Computed values

Nb1 Pd5 V4 in P4/mmm by r2SCAN → heat of formation -0.21 eV atom⁻¹
O8 Si1 Sr1 Ta1 V1 in P3 by HSE06 (remark: doubtful: it includes the strain energy of another functional's geometry) → heat of formation -2.78 eV atom⁻¹